Simulation summary

* antimony pentoxide in C2/c, element: O: DFT (r2SCAN) mean screening shift of O 1s 1.58 eV